Calculated properties

Within r2SCAN+rVV10, the dilute point defect Zr_{Sn} in α-tin(II) oxide is found to have a solution energy at the solubility limit of 3.41 eV, a misfit volume ΔV of -6.6 Å³ per solute atom, a magnetic moment m of the solute of 0.1 μ_B and a strongest impurity–vacancy binding energy (vacancy on a neighbouring site) of 1.39 eV.